Relaxed structures from a DFT study of interstitial O near the interface of HfSiO4 on Si(001)

They can include metastable forms and reference structures, such as a clean host or a free molecule. Learned potentials proposed many of the starting structures, and made any amorphous part.

A periodic cell (H4Hf19O89Si123), relaxed in r2SCAN:
235
Lattice="10.8885 0 0 0 10.8885 0 -1.2979 0.0441 32.6726" pbc="T T T"
O 1.279 3.95 0.047
O 9.208 1.419 0.149
Si 4.63 5.895 0.286
Si 5.615 10.366 0.415
Si 0.297 5.207 0.471
Si 7.426 8.822 0.501
Si 8.113 2.529 0.65
Si 10.352 0.371 0.668
Si 2.342 2.894 0.747
Si 2.442 7.962 0.685
Si 6.199 7.145 1.531
Si 6.474 1.301 1.785
Si 9.467 4.078 1.781
Si 3.837 9.534 1.794
Si 3.876 4.22 1.881
Si 9.189 9.584 1.861
Si 1.092 1.393 2.016
O 7.136 5.9 2.026
Si 1.092 6.735 2.082
Si 5.204 2.744 3.163
Si 8.081 5.281 3.211
Si 10.54 8.176 3.227
Si 2.487 10.866 3.208
Si 7.864 0.047 3.265
Si 10.672 2.77 3.328
Si 5.103 8.223 3.283
Si 2.522 5.446 3.382
Si 3.824 1.391 4.557
Si 9.253 1.398 4.619
Si 6.608 4.032 4.583
Si 9.221 6.81 4.604
Si 1.097 9.514 4.561
Si 6.523 9.554 4.62
Si 1.121 4.1 4.698
Si 3.853 6.829 4.69
Si 10.638 0.009 5.931
Si 5.166 0.037 5.96
Si 2.475 2.703 5.991
Si 7.915 2.717 6.011
Si 5.25 5.432 5.953
Si 10.613 5.479 5.983
Si 2.445 8.187 5.985
Si 7.869 8.166 5.971
Si 1.094 1.352 7.342
Si 6.538 1.364 7.339
Si 3.852 4.089 7.307
Si 1.086 6.828 7.337
Si 9.269 9.536 7.292
Si 3.807 9.562 7.338
Si 9.267 4.106 7.353
Si 6.546 6.802 7.364
Si 2.451 0.012 8.721
Si -0.262 2.73 8.7
Si 5.196 2.744 8.683
Si 2.47 5.454 8.652
Si 7.911 5.453 8.73
Si -0.273 8.19 8.677
Si 5.165 8.179 8.698
Si 7.904 10.879 8.664
Si 3.843 1.394 10.04
Si 9.232 1.361 10.037
Si 1.127 4.104 10.033
Si 6.53 4.088 10.079
Si 3.789 6.811 10.052
Si 9.273 6.841 10.059
Si 1.08 9.521 10.063
Si 6.557 9.533 10.051
Si 5.2 0.029 11.393
Si 7.866 2.692 11.428
Si 2.512 2.772 11.395
Si -0.235 5.478 11.38
Si 5.158 5.466 11.416
Si 2.434 8.158 11.437
Si 7.903 8.176 11.435
Si -0.302 10.885 11.386
Si 1.118 1.371 12.637
Si 9.262 4.107 12.671
Si 3.843 9.55 12.725
Si 3.845 4.116 12.835
Si 1.083 6.798 12.833
Si 6.509 6.822 12.778
Si 9.245 9.549 12.81
Si 6.501 1.348 12.854
Si -0.216 2.747 13.935
Si 2.453 0.034 14.01
Si 7.868 5.391 14.052
Si 5.179 8.238 14.149
Si 5.165 2.738 14.248
Si 2.481 5.468 14.212
Si -0.309 8.166 14.175
Si 7.861 10.856 14.218
Si 9.329 1.443 15.3
Si 1.064 4.031 15.424
Si 9.098 6.816 15.442
Si 1.162 9.56 15.409
Si 3.675 1.375 15.512
Si 6.613 4.068 15.582
Si 3.865 6.865 15.559
Si 6.53 9.491 15.692
Si -0.119 0.19 16.615
Si -0.49 5.294 16.592
Si 5.634 5.868 16.721
Si 8.366 2.961 16.797
Si 2.742 8.521 16.83
Si 4.902 10.784 16.83
Si 2.02 2.442 16.894
Si 7.327 7.54 16.891
O 9.372 4.193 17.258
O 0.908 1.27 17.385
O 3.854 9.633 17.531
H 9.991 10.326 17.628
O 0.332 6.173 17.681
O 5.355 0.817 18.114
O 8.2 2.032 18.098
H 5.263 5.514 18.113
O 2.069 8.208 18.29
O 2.378 2.986 18.374
O 7.624 7.538 18.505
Hf 0.57 7.17 19.317
O 3.137 0.642 19.615
Si 4.769 1 19.606
O -0.33 0.454 19.836
O 9.898 8.566 19.773
Hf 3.183 9.417 19.898
Hf 8.822 1.721 19.958
Hf 1.5 2.095 19.975
O 9.798 5.888 20.006
O -0.129 3.263 20.144
O 4.143 7.733 20.093
O 5.075 2.449 20.227
O 4.313 5.048 20.246
O 7.491 0.387 20.302
O 1.929 6.258 20.336
O 1.254 9.219 20.342
O 8.307 3.64 20.44
Hf 8.229 7.293 20.37
Si -0.246 9.846 20.508
O 5.183 10.537 20.474
Si 9.697 4.389 20.717
Si 3.502 6.372 20.739
Si 4.223 3.62 21.001
O 2.684 3.167 21.092
O 7.579 8.99 21.276
Si 6.602 10.364 21.444
O 7.027 6.226 21.654
O 1.368 0.948 21.883
O 9.316 1.663 22.105
O 3.151 9.76 22.055
O -0.646 9.906 22.069
O 9.937 4.731 22.293
O 3.612 6.57 22.32
O 9.278 7.362 22.348
O 4.886 3.883 22.492
O 5.717 9.247 22.611
Si 2.645 0.295 22.714
O 6.891 0.576 22.651
O 3.819 1.347 22.917
Si 8.001 1.673 23.12
Si 9.643 6.034 23.221
Hf 7.327 8.006 23.199
Hf -0.204 0.398 23.314
Hf 6.536 5.042 23.32
Hf 4.113 8.194 23.331
O 7.326 3.119 23.359
O 5.72 6.969 23.906
O 2.055 8.002 24.007
O 8.231 5.902 24.055
O 1.829 10.906 24.102
Hf 4.553 2.686 24.185
O 0.028 6.18 24.18
O 8.882 0.996 24.349
O 7.817 9.146 24.661
Si 1.33 6.821 24.869
O -0.257 10.019 24.95
O 5.679 1.334 25.012
O 5.607 4.389 25.158
O 2.439 5.671 25.187
O 3.942 9.21 25.171
O 2.987 3.114 25.31
Hf 1.717 9.435 25.721
Hf 8.84 10.321 25.8
Si 2.511 4.395 26.183
O 0.956 7.674 26.195
Si 5.894 1.115 26.576
Si 4.5 9.294 26.696
O 7.415 0.658 26.927
O 9.797 1.191 26.928
O 1.052 4.299 26.908
O 5.648 8.218 27.074
O 5.001 10.773 27.061
Hf 5.714 4.443 27.194
O 1.167 10.63 27.212
O 5.643 2.514 27.311
O 3.58 4.61 27.416
O 8.971 9.16 27.396
O 3.136 9.113 27.536
O 7.621 4.753 27.729
Si 0.176 0.796 27.794
O 1.104 2.035 28.357
O 5.17 6.167 28.605
Si 5.785 7.675 28.623
Hf 8.376 1.112 28.681
Hf 0.573 4.12 28.755
O 9.543 3.227 28.868
Si 8.476 8.884 28.901
O 3.508 0.863 29.028
Si 8.635 4.628 28.986
O 7.369 7.687 29.005
O -0.931 5.629 29.078
O -0.62 0.326 29.159
Si 2.28 1.714 29.541
O 7.844 10.266 29.461
O 5.24 3.832 29.56
Hf 3.652 5.056 29.63
O 1.603 5.738 29.596
O 4.884 8.581 29.597
Hf 3.329 9.805 29.667
O 7.158 2.088 29.812
O -1.074 8.5 29.805
O 2.379 3.327 29.857
O 1.619 8.781 30.006
O 7.711 4.576 30.326
Si 6.539 3.425 30.444
Hf 0.201 7.023 30.459
O 1.544 0.694 30.574
Hf 0.155 10.129 30.716
O 3.895 5.448 31.515
O 3.834 10.374 31.539
O -0.966 6.096 31.748
H 6.553 8.505 31.796
O 6.131 3.247 31.993
O -1.072 10.892 31.987
O 0.237 8.528 32.098
H 1.768 2.228 32.343
O 1.982 6.817 32.509

A periodic cell (H4Hf19O89Si123, charge +2), relaxed in r2SCAN:
235
Lattice="10.8885 0 0 0 10.8885 0 -1.2979 0.0441 32.6726" pbc="T T T"
O 1.221 3.9 0.032
O 3.62 6.823 0.091
O 9.193 1.409 0.173
Si 0.395 5.289 0.278
Si 4.832 5.756 0.42
Si 5.581 10.179 0.436
Si 7.998 2.43 0.631
O 9.74 4.914 0.613
Si 7.408 8.61 0.615
Si 10.321 0.339 0.679
Si 2.279 2.859 0.741
Si 2.554 7.929 0.691
Si 6.397 1.168 1.738
Si 6.429 6.85 1.808
Si 3.836 4.135 1.889
Si 9.09 4.061 1.881
Si 3.814 9.504 1.864
Si 9.167 9.543 1.857
Si 1.01 1.409 2.038
Si 1.106 6.699 2.009
Si 5.153 2.65 3.142
Si 7.779 5.477 3.194
Si 10.532 8.125 3.182
Si 2.429 10.866 3.225
Si 7.827 0.005 3.252
Si 10.558 2.83 3.312
Si 5.1 8.136 3.287
Si 2.493 5.418 3.36
Si 6.481 4.043 4.541
Si 1.036 9.491 4.542
Si 3.768 1.364 4.569
Si 9.183 1.403 4.59
Si 9.166 6.806 4.569
Si 6.481 9.52 4.608
Si 1.067 4.101 4.675
Si 3.791 6.81 4.689
Si 10.576 10.891 5.909
Si 5.119 0.008 5.958
Si 2.418 2.697 5.985
Si 7.841 2.743 5.969
Si 5.16 5.409 5.973
Si 10.551 5.475 5.966
Si 2.388 8.182 5.981
Si 7.841 8.162 5.973
Si 1.039 1.337 7.314
Si 6.483 1.37 7.304
Si 3.779 4.075 7.315
Si 9.21 4.098 7.324
Si 1.024 6.825 7.317
Si 6.501 6.784 7.335
Si 3.758 9.544 7.325
Si 9.22 9.54 7.283
Si -0.314 2.719 8.687
Si 5.141 2.73 8.685
Si 7.863 5.443 8.725
Si 2.407 5.455 8.659
Si -0.321 8.191 8.679
Si 5.123 8.164 8.694
Si 2.402 10.891 8.715
Si 7.852 10.888 8.656
Si 3.791 1.379 10.03
Si 9.187 1.357 10.022
Si 1.071 4.095 10.016
Si 3.746 6.806 10.039
Si 9.223 6.837 10.041
Si 6.508 9.531 10.029
Si 6.484 4.079 10.062
Si 1.041 9.514 10.052
Si 5.152 0.02 11.399
Si 7.827 2.687 11.43
Si 2.463 2.769 11.401
Si -0.28 5.472 11.382
Si 5.117 5.459 11.42
Si 2.398 8.157 11.444
Si 7.856 8.175 11.433
Si -0.344 10.88 11.388
Si 1.077 1.362 12.63
Si 9.218 4.107 12.661
Si 3.806 9.541 12.726
Si 6.461 1.344 12.84
Si 3.807 4.111 12.826
Si 1.048 6.789 12.818
Si 6.465 6.824 12.767
Si 9.205 9.541 12.794
Si 2.414 0.033 14.033
Si -0.258 2.747 13.956
Si 7.834 5.39 14.067
Si 2.451 5.471 14.22
Si -0.341 8.158 14.171
Si 5.143 8.23 14.168
Si 7.821 10.85 14.213
Si 5.134 2.74 14.253
Si 9.284 1.425 15.29
Si 1.046 4.027 15.415
Si 9.069 6.819 15.432
Si 1.121 9.543 15.4
Si 3.653 1.383 15.502
Si 6.582 4.068 15.587
Si 3.832 6.861 15.571
Si 6.51 9.483 15.682
Si -0.17 0.166 16.611
Si -0.501 5.304 16.615
Si 5.599 5.859 16.744
Si 8.349 2.95 16.823
Si 4.886 10.792 16.838
Si 1.986 2.428 16.913
Si 7.309 7.53 16.921
Si 2.712 8.532 16.851
O 9.357 4.191 17.234
O 0.875 1.251 17.31
O 3.835 9.644 17.483
H 9.951 10.321 17.643
O 0.318 6.195 17.673
O 5.356 0.81 18.114
O 8.21 2.022 18.112
H 5.223 5.49 18.129
O 2.037 8.234 18.294
O 2.345 2.959 18.382
O 7.631 7.541 18.512
Hf 0.582 7.173 19.346
O 3.155 0.648 19.625
Si 4.789 1.005 19.621
O 9.916 8.576 19.782
O -0.294 0.452 19.85
Hf 8.852 1.716 19.992
O 9.819 5.889 20.012
O 4.159 7.746 20.04
Hf 3.198 9.438 19.994
Hf 1.532 2.117 20.063
O 5.1 2.461 20.216
O -0.099 3.273 20.169
O 4.359 5.061 20.238
O 7.511 0.391 20.313
O 1.965 6.254 20.316
O 8.334 3.64 20.442
Hf 8.249 7.296 20.4
O 1.268 9.195 20.392
Si -0.227 9.846 20.537
O 5.205 10.548 20.493
Si 9.718 4.395 20.737
Si 3.541 6.387 20.719
Si 4.279 3.643 21.013
O 2.733 3.203 21.117
O 7.613 8.998 21.291
Si 6.63 10.368 21.467
O 7.063 6.234 21.665
O 1.414 0.959 21.909
O 9.345 1.671 22.109
O 3.182 9.773 22.086
O -0.624 9.924 22.095
O 9.96 4.74 22.309
O 3.653 6.609 22.294
O 9.32 7.37 22.347
O 4.947 3.9 22.494
O 5.749 9.251 22.62
O 6.93 0.582 22.669
Si 2.693 0.315 22.753
O 3.873 1.363 22.908
Si 8.04 1.677 23.138
Si 9.69 6.051 23.236
Hf 7.374 8.016 23.223
Hf -0.162 0.404 23.35
O 7.362 3.12 23.384
Hf 6.585 5.046 23.353
Hf 4.167 8.188 23.366
O 5.763 6.973 23.926
O 2.116 8.011 24.04
O 1.876 0.042 24.134
O 8.276 5.933 24.068
Hf 4.617 2.69 24.195
O 0.083 6.199 24.18
O 8.935 1.01 24.36
O 7.857 9.171 24.666
Si 1.381 6.827 24.893
O 5.7 1.311 25.028
O -0.208 10.026 24.969
O 5.652 4.393 25.163
O 2.497 5.681 25.202
O 4.008 9.254 25.17
O 3.052 3.119 25.307
Hf 1.773 9.441 25.75
Hf 8.888 10.336 25.816
Si 2.574 4.395 26.187
O 1.001 7.679 26.219
Si 5.944 1.116 26.591
Si 4.57 9.3 26.692
O 7.479 0.692 26.916
O -1.022 1.198 26.937
O 1.103 4.279 26.882
O 5.697 8.199 27.06
O 5.084 10.762 27.112
Hf 5.758 4.446 27.21
O 1.221 10.628 27.249
O 5.693 2.517 27.319
O 3.628 4.6 27.436
O 9.002 9.176 27.404
O 3.194 9.115 27.516
O 7.671 4.771 27.698
Si 0.237 0.807 27.818
O 1.174 2.043 28.378
O 5.217 6.172 28.624
Si 5.831 7.679 28.617
Hf 8.434 1.149 28.673
Hf 0.646 4.132 28.731
O 9.615 3.267 28.85
Si 8.703 4.667 28.94
Si 8.487 8.932 28.907
O -0.858 5.677 28.962
O 7.408 7.712 29.016
O 3.571 0.879 29.081
O -0.573 0.364 29.189
O 7.855 10.315 29.449
O 5.324 3.846 29.545
O 1.713 5.769 29.517
Si 2.335 1.732 29.578
O 4.929 8.595 29.58
Hf 3.373 9.806 29.626
Hf 3.729 5.056 29.674
O 7.252 2.123 29.834
O -1.065 8.575 29.816
O 2.435 3.343 29.892
O 1.62 8.822 29.851
Hf 0.303 7.11 30.218
O 7.789 4.623 30.292
Si 6.626 3.466 30.439
O 1.588 0.715 30.609
Hf 0.205 10.152 30.739
O 3.991 5.388 31.584
O -0.675 6.124 31.577
O 3.805 10.223 31.566
H 6.526 8.23 31.924
O 6.164 3.256 31.975
O 0.484 8.484 32.017
O -1.056 10.815 32.042
H 1.714 2.155 32.373

A periodic cell (H4Hf19O89Si123), relaxed in r2SCAN:
235
Lattice="10.8885 0 0 0 10.8885 0 -1.2979 0.0441 32.6726" pbc="T T T"
O 9.161 1.2 0.012
O 3.558 6.786 0.057
Si 0.447 5.054 0.305
Si 4.803 5.768 0.442
Si 5.6 10.256 0.447
Si 8.134 2.369 0.533
Si 7.388 8.654 0.65
Si 10.338 0.257 0.662
Si 2.425 2.798 0.736
Si 2.509 7.896 0.699
Si 9.586 3.932 1.483
Si 6.477 1.241 1.763
Si 3.774 9.549 1.823
Si 3.871 4.142 1.937
Si 6.3 6.973 1.851
Si 9.176 9.521 1.898
Si 1.025 1.407 1.989
O 8.669 5.187 1.994
Si 1.065 6.651 2
Si 5.21 2.686 3.175
Si 7.701 5.698 3.213
Si 10.539 8.111 3.215
Si 2.426 10.891 3.212
Si 7.85 0.019 3.273
Si 10.616 2.811 3.293
Si 5.014 8.237 3.319
Si 2.494 5.432 3.372
Si 6.541 4.1 4.537
Si 3.781 1.391 4.567
Si 9.211 1.424 4.597
Si 1.048 9.509 4.551
Si 6.47 9.564 4.633
Si 1.071 4.119 4.686
Si 3.775 6.84 4.713
Si 9.156 6.869 4.652
Si 10.591 0.029 5.914
Si 5.119 0.049 5.972
Si 2.429 2.725 5.985
Si 7.875 2.778 5.963
Si 5.184 5.45 5.961
Si 10.551 5.491 5.977
Si 2.385 8.208 6.001
Si 7.828 8.224 6.016
Si 1.057 1.361 7.331
Si 6.499 1.414 7.31
Si 3.796 4.109 7.316
Si 1.022 6.846 7.337
Si 3.766 9.569 7.348
Si 9.229 9.589 7.315
Si 9.225 4.118 7.353
Si 6.504 6.816 7.364
Si 2.412 0.028 8.721
Si 7.858 0.045 8.663
Si -0.298 2.741 8.694
Si 5.154 2.767 8.679
Si 2.418 5.48 8.653
Si 7.872 5.469 8.729
Si -0.321 8.216 8.683
Si 5.127 8.192 8.704
Si 3.807 1.411 10.037
Si 9.197 1.389 10.044
Si 1.086 4.12 10.031
Si 6.521 9.562 10.043
Si 6.491 4.107 10.079
Si 3.748 6.828 10.055
Si 9.23 6.862 10.059
Si 1.044 9.539 10.066
Si -0.337 0.016 11.386
Si 5.164 0.049 11.392
Si 7.831 2.718 11.432
Si 2.478 2.791 11.392
Si -0.273 5.497 11.378
Si 5.121 5.484 11.417
Si 2.399 8.178 11.44
Si 7.866 8.202 11.431
Si 1.087 1.389 12.636
Si 9.229 4.13 12.674
Si 3.812 9.568 12.726
Si 3.813 4.132 12.835
Si 1.05 6.815 12.832
Si 6.476 6.842 12.774
Si 9.214 9.568 12.809
Si 6.47 1.367 12.854
Si -0.245 2.768 13.933
Si 2.422 0.052 14.011
Si 7.836 5.414 14.053
Si 5.151 8.258 14.147
Si 5.137 2.757 14.249
Si 2.451 5.486 14.21
Si -0.339 8.185 14.174
Si 7.833 10.876 14.217
Si 9.303 1.461 15.299
Si 1.04 4.045 15.424
Si 9.072 6.833 15.441
Si 1.135 9.576 15.41
Si 3.652 1.389 15.51
Si 6.587 4.085 15.586
Si 3.841 6.882 15.554
Si 6.508 9.505 15.69
Si -0.144 0.208 16.615
Si -0.512 5.312 16.589
Si 5.607 5.888 16.722
Si 8.345 2.979 16.801
Si 2.724 8.536 16.825
Si 4.885 10.799 16.826
Si 2.002 2.454 16.891
Si 7.307 7.555 16.893
O 9.347 4.215 17.258
O 0.886 1.286 17.381
O 3.837 9.648 17.528
H 9.962 10.35 17.63
O 0.315 6.191 17.674
O 5.349 0.826 18.11
O 8.193 2.049 18.103
H 5.233 5.536 18.113
O 2.063 8.215 18.289
O 2.373 2.991 18.372
O 7.617 7.547 18.505
Hf 0.574 7.17 19.317
O 3.143 0.647 19.621
Si 4.776 1.004 19.608
O -0.318 0.455 19.838
O 9.905 8.568 19.772
Hf 3.187 9.419 19.891
Hf 8.833 1.727 19.956
Hf 1.51 2.102 19.978
O 9.803 5.888 20.007
O -0.124 3.265 20.143
O 4.147 7.735 20.085
O 5.084 2.45 20.23
O 4.328 5.048 20.247
O 7.506 0.388 20.299
O 1.938 6.252 20.324
O 1.263 9.217 20.349
Hf 8.235 7.293 20.365
O 8.314 3.641 20.452
Si -0.237 9.847 20.509
O 5.196 10.54 20.47
Si 9.706 4.391 20.721
Si 3.51 6.371 20.731
Si 4.235 3.622 21.007
O 2.694 3.174 21.092
O 7.595 8.991 21.272
Si 6.617 10.365 21.439
O 7.039 6.228 21.655
O 1.386 0.951 21.886
O 9.333 1.667 22.102
O 3.167 9.761 22.05
O -0.634 9.91 22.072
O 9.955 4.733 22.296
O 3.618 6.572 22.312
O 9.291 7.363 22.348
O 4.9 3.884 22.496
O 5.733 9.247 22.604
Si 2.669 0.299 22.71
O 6.915 0.57 22.651
O 3.84 1.355 22.906
Si 8.02 1.671 23.118
Si 9.658 6.037 23.223
Hf 7.342 8.005 23.194
Hf -0.178 0.401 23.311
Hf 6.547 5.042 23.325
Hf 4.129 8.192 23.32
O 7.33 3.108 23.37
O 5.733 6.966 23.9
O 2.081 7.993 24.018
O 8.245 5.899 24.054
O 1.859 10.905 24.101
Hf 4.585 2.674 24.192
O 0.041 6.187 24.185
O 8.91 1 24.346
O 7.84 9.144 24.656
Si 1.346 6.816 24.88
O -0.225 10.02 24.947
O 5.675 1.282 25.006
O 5.622 4.382 25.16
O 2.445 5.661 25.203
O 3.982 9.21 25.161
O 3.021 3.109 25.317
Hf 1.756 9.43 25.718
Hf 8.871 10.322 25.783
Si 2.536 4.384 26.196
O 0.974 7.677 26.202
Si 5.918 1.088 26.57
Si 4.545 9.257 26.685
O 7.461 0.687 26.9
O -1.032 1.172 26.937
O 1.075 4.26 26.914
O 5.666 8.147 27.052
O 5.087 10.713 27.088
Hf 5.712 4.416 27.204
O 1.227 10.625 27.214
O 5.617 2.487 27.282
O 3.594 4.609 27.437
O 8.99 9.17 27.385
O 3.178 9.092 27.52
O 7.633 4.703 27.715
Si 0.231 0.775 27.81
O 1.156 2.013 28.386
O 5.197 6.144 28.649
Si 5.82 7.645 28.614
Hf 8.43 1.087 28.656
Hf 0.618 4.087 28.763
O 9.587 3.198 28.87
Si 8.492 8.883 28.886
Si 8.666 4.592 28.957
O -0.903 5.605 28.999
O 7.406 7.667 28.982
O 3.56 0.85 29.059
O -0.569 0.298 29.174
O 5.264 3.806 29.519
O 7.862 10.259 29.453
Si 2.329 1.698 29.575
O 1.659 5.721 29.581
O 4.943 8.579 29.579
O 7.182 2.07 29.732
Hf 3.696 5.045 29.704
Hf 3.382 9.782 29.651
O -1.059 8.501 29.784
O 2.425 3.308 29.895
O 1.651 8.769 29.906
O 7.743 4.539 30.305
Hf 0.226 7.014 30.331
Si 6.564 3.389 30.392
O 1.586 0.674 30.599
Hf 0.225 10.084 30.714
O 3.987 5.387 31.602
O -0.837 6.003 31.629
O 3.849 10.264 31.559
O 6.12 3.132 31.917
H 6.489 8.235 31.965
O 0.4 8.385 32.011
O -0.986 10.717 32.063
H 1.946 2.034 32.478
O 0.227 3.925 32.531

A periodic cell (H4Hf19O89Si123), relaxed in r2SCAN:
235
Lattice="10.8885 0 0 0 10.8885 0 -1.2979 0.0441 32.6726" pbc="T T T"
O 3.566 6.835 0.049
O 9.184 1.371 0.111
Si 0.098 4.868 0.169
Si 4.793 5.783 0.419
Si 5.622 10.231 0.445
Si 8.015 2.418 0.6
Si 7.432 8.65 0.627
Si 10.322 0.333 0.677
Si 2.256 2.835 0.677
Si 2.55 7.967 0.704
O 0.603 5.586 1.524
Si 9.233 4.067 1.654
Si 6.423 1.216 1.768
Si 6.435 6.874 1.776
Si 3.844 9.546 1.845
Si 3.755 4.194 1.875
Si 9.179 9.577 1.897
Si 1.02 1.412 2.025
Si 1.253 6.894 2.268
Si 7.901 5.489 3.032
Si 5.144 2.719 3.11
Si 2.466 0.02 3.221
Si 7.85 0.053 3.278
Si 10.567 2.863 3.253
Si 5.138 8.171 3.275
Si 10.56 8.25 3.289
Si 2.615 5.503 3.503
Si 6.566 4.099 4.461
Si 9.192 6.818 4.55
Si 3.8 1.412 4.567
Si 9.239 1.445 4.595
Si 1.104 9.576 4.612
Si 6.507 9.555 4.619
Si 1.077 4.141 4.653
Si 3.921 6.878 4.787
Si 10.623 0.071 5.94
Si 7.878 2.786 5.935
Si 5.145 0.048 5.953
Si 2.433 2.74 5.965
Si 5.285 5.439 5.98
Si 10.578 5.504 5.956
Si 2.444 8.225 6.013
Si 7.869 8.175 5.957
Si 1.083 1.393 7.349
Si 6.523 1.412 7.293
Si 3.831 4.111 7.289
Si 9.238 4.131 7.328
Si 1.058 6.851 7.319
Si 9.259 9.564 7.275
Si 6.568 6.819 7.38
Si 3.801 9.591 7.36
Si 7.887 0.029 8.632
Si 2.452 5.481 8.635
Si 2.439 0.044 8.727
Si -0.286 2.764 8.689
Si 5.175 2.763 8.664
Si 7.917 5.472 8.741
Si -0.285 8.219 8.668
Si 5.163 8.196 8.698
Si 3.835 1.419 10.04
Si 9.218 1.383 10.023
Si 1.112 4.131 10.022
Si 3.776 6.83 10.042
Si 6.552 9.565 10.036
Si 6.514 4.106 10.066
Si 9.273 6.867 10.06
Si 1.069 9.544 10.059
Si -0.317 0.018 11.377
Si 5.192 0.049 11.388
Si 7.851 2.71 11.418
Si 2.497 2.796 11.387
Si -0.239 5.503 11.38
Si 5.143 5.483 11.407
Si 2.424 8.179 11.432
Si 7.894 8.203 11.425
Si 1.107 1.39 12.629
Si 9.252 4.126 12.66
Si 3.836 9.568 12.72
Si 3.832 4.134 12.831
Si 1.077 6.818 12.833
Si 6.497 6.842 12.765
Si 9.236 9.57 12.806
Si 6.492 1.366 12.851
Si -0.227 2.765 13.928
Si 2.442 0.051 14.004
Si 7.855 5.409 14.041
Si 5.17 8.254 14.143
Si 5.152 2.754 14.243
Si 2.471 5.484 14.21
Si -0.319 8.184 14.17
Si 7.851 10.873 14.216
Si 9.322 1.458 15.296
Si 1.055 4.043 15.421
Si 9.088 6.83 15.433
Si 1.154 9.575 15.406
Si 3.666 1.386 15.509
Si 6.604 4.082 15.576
Si 3.858 6.879 15.553
Si 6.522 9.503 15.689
Si -0.128 0.203 16.612
Si -0.502 5.306 16.584
Si 5.624 5.881 16.716
Si 8.357 2.972 16.796
Si 2.734 8.53 16.825
Si 4.893 10.792 16.827
Si 2.012 2.452 16.893
Si 7.32 7.549 16.888
O 9.359 4.208 17.254
O 0.897 1.282 17.387
O 3.847 9.641 17.529
H 9.977 10.34 17.622
O 0.318 6.186 17.672
O 5.348 0.821 18.115
O 8.196 2.042 18.097
H 5.252 5.526 18.108
O 2.064 8.21 18.286
O 2.375 2.989 18.376
O 7.62 7.537 18.502
Hf 0.567 7.167 19.315
O 3.132 0.637 19.618
Si 4.765 0.994 19.609
O -0.334 0.446 19.836
O 9.893 8.559 19.773
Hf 3.179 9.409 19.893
Hf 8.818 1.717 19.956
Hf 1.497 2.09 19.972
O 9.796 5.88 20.005
O -0.136 3.254 20.142
O 4.139 7.725 20.089
O 5.071 2.44 20.235
O 7.489 0.38 20.299
O 4.313 5.037 20.251
O 1.927 6.247 20.324
O 1.25 9.211 20.341
O 8.302 3.633 20.446
Hf 8.224 7.282 20.367
Si -0.25 9.838 20.508
O 5.18 10.529 20.472
Si 9.694 4.382 20.717
Si 3.499 6.362 20.734
Si 4.217 3.61 21.009
O 2.677 3.16 21.092
O 7.577 8.979 21.273
Si 6.601 10.354 21.44
O 7.021 6.217 21.656
O 1.365 0.939 21.884
O 9.314 1.654 22.105
O 3.148 9.748 22.052
O -0.649 9.897 22.07
O 9.937 4.722 22.293
O 3.603 6.562 22.315
O 9.272 7.351 22.349
O 4.877 3.87 22.502
O 5.714 9.234 22.607
Si 2.645 0.285 22.711
O 6.895 0.559 22.652
O 3.815 1.341 22.912
Si 8 1.659 23.121
Si 9.636 6.023 23.222
Hf 7.321 7.991 23.194
Hf -0.202 0.387 23.314
Hf 6.526 5.029 23.326
Hf 4.109 8.181 23.327
O 7.315 3.1 23.369
O 5.713 6.954 23.904
O 2.058 7.974 24.021
O 8.224 5.886 24.054
O 1.832 10.888 24.1
Hf 4.552 2.664 24.197
O 0.016 6.17 24.187
O 8.885 0.984 24.351
O 7.817 9.128 24.659
Si 1.319 6.8 24.883
O 5.655 1.28 25.008
O -0.253 10.006 24.95
O 5.594 4.369 25.162
O 2.41 5.639 25.214
O 3.948 9.195 25.171
O 2.986 3.089 25.324
Hf 1.725 9.415 25.72
Hf 8.844 10.305 25.792
Si 2.496 4.361 26.205
O 0.944 7.663 26.203
Si 5.887 1.077 26.572
Si 4.508 9.25 26.696
O 7.424 0.661 26.912
O -1.07 1.15 26.949
O 1.04 4.237 26.933
O 5.638 8.149 27.064
O 5.036 10.714 27.084
Hf 5.679 4.403 27.205
O 1.194 10.609 27.215
O 5.592 2.475 27.289
O 3.557 4.587 27.442
O 8.959 9.149 27.395
O 3.144 9.074 27.534
O 7.596 4.689 27.727
Si 0.193 0.749 27.82
O 1.111 1.986 28.407
O 5.16 6.126 28.636
Si 5.783 7.629 28.619
Hf 8.389 1.065 28.671
Hf 0.573 4.06 28.781
O 9.54 3.171 28.874
Si 8.456 8.859 28.894
Si 8.623 4.566 28.969
O -0.946 5.577 29.023
O 7.369 7.645 28.99
O 3.514 0.82 29.076
O -0.607 0.263 29.179
O 5.227 3.79 29.522
O 7.823 10.233 29.462
Si 2.286 1.67 29.594
O 1.599 5.694 29.616
O 4.899 8.547 29.592
Hf 3.654 5.024 29.689
Hf 3.335 9.751 29.672
O 7.137 2.038 29.756
O -1.101 8.473 29.805
O 2.387 3.285 29.902
O 1.603 8.746 29.946
O 7.705 4.505 30.322
Si 6.515 3.361 30.407
Hf 0.163 6.982 30.378
O 1.545 0.648 30.623
Hf 0.169 10.071 30.74
O 3.948 5.387 31.577
O 3.836 10.241 31.568
O -0.951 5.986 31.651
O 6.052 3.131 31.929
H 6.57 8.307 31.93
O -1.064 10.77 32.043
O 0.333 8.38 32.058
H 1.852 2.128 32.44
O -0.155 3.702 32.419
